First-principles data

PBE0-D3(BJ) on r2SCAN+rVV10 geometries gives one CO2 molecule in reduced-density amorphous SiO₂ (most favorable site in one cell, center to nearest glass atom 2.85 Å before insertion, shortest contact after insertion 2.86 Å for C–O) (remark: not checked against measurements; the glass is a bond-switching model) an E(host + dissolved gas) − E(host) − E(free gas) of -0.42 eV. transition-state theory on ωB97M-V//r2SCAN+rVV10 gives the reaction Zn(CH3)2(g) → ZnCH3* + CH3* (dissociative adsorption; ZnCH3 goes to the As atom and CH3 to the Ga atom) at two top atoms that surface each other across a trough (bare Ga and bare As) on adsorbate-free GaAs(110) (in-plane supercell area 1.35 nm²) (remark: r2SCAN+rVV10 missed its lab check on barriers) a lg(r/s⁻¹) per free surface site, gas → TS, 1 Torr, 700 °C of 4.5, a log10 of the surface reaction rate constant in s⁻¹, starting from the adsorbed state, at 400 °C of 11.8, a log10 of the surface reaction rate constant in s⁻¹, starting from the adsorbed state, at 550 °C of 11.9 and a log10 of the surface reaction rate constant in s⁻¹, starting from the adsorbed state, at 700 °C of 12.0. r²SCAN predicts that oxygen vacancy near the Si₄O₅N₂/Si(001) interface (at a depth of 4.3 Å in amorphous Si₄O₅N₂ from interface 1, 2-fold coordinated by Si) (remark: one site in one model; the same calculation in HSE06 missed its lab check) has an effective U for charge state +1 of -1.96 eV. r²SCAN gives an O atom (bonded to 1 In, 1 Ga and 1 Zn; 1.54 Å from the defect) at interstitial H (charge -1; as a hydroxyl; nearest metals Zn at 2.4 Å, Zn at 2.5 Å, Zn at 2.5 Å, Ga at 2.7 Å and In at 2.8 Å) in a-InGaZnO (In:Ga:Zn = 5:1:6) (remark: not checked against measurements; a learned potential made the glass; it may ionize in a larger cell; metals trap two of the electrons, and in HSE06 such forms are almost never as stable as charge +1; includes a lasting rearrangement of the glass; without the cell's charged background, about 0.2 eV higher per unit of positive charge; with the core hole its sign may differ) an O 1s binding energy shift in the initial-state approximation, relative to the O mean in the pristine film of 0.00 eV and an initial-state O 1s core-level shift (CLS) from the same atom's binding energy in the pristine structure of 0.15 eV.